Simulation summary

O_Rh in Rh(100) (site depth 3.7 Å) (O shifts off the site during geometry optimization) was studied in RPBE on rescaled rev-vdW-DF2 geometries (remark: the same calculation in rev-vdW-DF2 missed its lab check on pure metals), where its E$_f$(O_Rh) referenced to H$_2$O(g) − H$_2$(g) and solid Rh equals 3.96 eV.
Within r2SCAN+rVV10 on rescaled rev-vdW-DF2 geometries, substitutional In on one Si site 3.1 Å below the Si-terminated PtSi(011) surface (b < a < c setting) (remark: the same calculation in rev-vdW-DF2 missed its lab check on pure metals) is found to have a formation energy of substitutional In at the Si site relative to InH$_3$(g) − 3/2 H$_2$(g) and Si(s) of -1.55 eV and an E$_{segr}$ from a like site at 5.1 Å depth to this site (negative if exothermic) of -0.04 eV.
Within BEEF-vdW on rescaled rev-vdW-DF2 geometries, Hf in place of one Ti atom 1.0 Å below the Si-terminated C54-TiSi2(111) surface (axes a < b < c) (remark: the same calculation in rev-vdW-DF2 missed its lab check on pure metals; the clean surface is partly reconstructed) is found to have an energy to replace one titanium atom with hafnium using the elemental solids as reservoirs of 0.29 eV and an E$_{segr}$ from a like site at 4.7 Å depth to this site (negative if exothermic) of -0.10 eV.
Within BEEF-vdW on rescaled rev-vdW-DF2 geometries, W_Mo in Mo(111) (site depth 5.2 Å) (remark: the same calculation in rev-vdW-DF2 missed its lab check on pure metals) is found to have an energy to replace one molybdenum atom with tungsten using the elemental solids as reservoirs of 0.02 eV.
Within r2SCAN+rVV10 on rescaled rev-vdW-DF2 geometries, a single Al-for-Si substitution 4.9 Å under the mixed Ni–Si termination of NiSi(111) (b < a < c setting) (remark: the same calculation in rev-vdW-DF2 missed its lab check on pure metals) is found to have an energy to replace one silicon atom with aluminum using the elemental solids as reservoirs of -0.06 eV.
In_Ru in Ru(10$\bar{1}$0) (site depth 3.0 Å) was studied in RPBE on rescaled rev-vdW-DF2 geometries (remark: the same calculation in rev-vdW-DF2 missed its lab check on pure metals), where its formation energy of substitutional In at the Ru site relative to InH$_3$(g) − 3/2 H$_2$(g) and Ru(s) equals -0.43 eV and its E$_{segr}$ from a like site at 4.6 Å depth to this site (negative if exothermic) equals 0.13 eV.
a single Ag-for-Si substitution 3.0 Å under the mixed Co–Si termination of CoSi(100) was studied in RPBE on rescaled rev-vdW-DF2 geometries (remark: the same calculation in rev-vdW-DF2 missed its lab check on pure metals; the clean slab may be magnetic), where its energy to replace one silicon atom with silver using the elemental solids as reservoirs equals 3.06 eV.
Within BEEF-vdW on rescaled rev-vdW-DF2 geometries, Si-terminated TaSi$_2$(10$\bar{1}$2) with one Si atom in the surface plane replaced by Zn (remark: the same calculation in rev-vdW-DF2 missed its lab check on pure metals) is found to have an energy to replace one silicon atom with zinc using the elemental solids as reservoirs of 1.01 eV and an E$_{segr}$ from a like site at 4.2 Å depth to this site (negative if exothermic) of -0.09 eV.
Within r2SCAN+rVV10 on rescaled rev-vdW-DF2 geometries, Mo in place of one Si atom 2.7 Å below the Si-terminated hexagonal MoSi2(10-11) surface (remark: the same calculation in rev-vdW-DF2 missed its lab check on pure metals) is found to have an energy to replace one silicon atom with molybdenum using the elemental solids as reservoirs of 1.86 eV and an E$_{segr}$ from a like site at 4.5 Å depth to this site (negative if exothermic) of -0.57 eV.
W in place of one Ir atom in the top plane of the stepped Ir(211) surface was studied in RPBE on rescaled rev-vdW-DF2 geometries (remark: the same calculation in rev-vdW-DF2 missed its lab check on pure metals), where its energy to replace one iridium atom with tungsten using the elemental solids as reservoirs equals -0.21 eV and its E$_{segr}$ from a like site at 4.6 Å depth to this site (negative if exothermic) equals 0.84 eV.
Within BEEF-vdW on rescaled rev-vdW-DF2 geometries, Ir_Cu in Cu(111) (site depth 2.1 Å) (remark: the same calculation in rev-vdW-DF2 missed its lab check on pure metals) is found to have an energy to replace one copper atom with iridium using the elemental solids as reservoirs of 0.38 eV and an E$_{segr}$ from a like site at 4.1 Å depth to this site (negative if exothermic) of 0.19 eV.
Within BEEF-vdW on rescaled rev-vdW-DF2 geometries, one indium atom incorporated on the cobalt sublattice of CoSi$_2$ at 3.8 Å below the silicon-terminated (111) face (remark: the same calculation in rev-vdW-DF2 missed its lab check on pure metals; the thin clean slab is slightly more stable with its upper planes slid; metastable, as a structure with a displaced host atom lies lower) is found to have a substitution energy of In for Co (In referenced to gas-phase InH$_3$ minus 3/2 H$_2$, Co to ferromagnetic bulk Co) of 2.14 eV.
a single Br-for-W substitution 3.1 Å under the terminating Si plane of tetragonal WSi$_2$(112) (Br shifts off the site during geometry optimization) was studied in r2SCAN+rVV10 on rescaled rev-vdW-DF2 geometries (remark: the same calculation in rev-vdW-DF2 missed its lab check on pure metals; metastable, as a structure with a displaced host atom lies over 1 eV lower), where its energy to replace one tungsten atom with bromine, referred to gaseous HBr less half a molecule of H$_2$ and to solid tungsten equals 6.26 eV.
Within BEEF-vdW on rescaled rev-vdW-DF2 geometries, Al-terminated Al$_3$Ti(110) with one Al atom in the surface plane replaced by Si (remark: the same calculation in rev-vdW-DF2 missed its lab check on pure metals) is found to have an energy to replace one aluminum atom with silicon using the elemental solids as reservoirs of -0.28 eV and an E$_{segr}$ from a like site at 5.4 Å depth to this site (negative if exothermic) of -0.14 eV.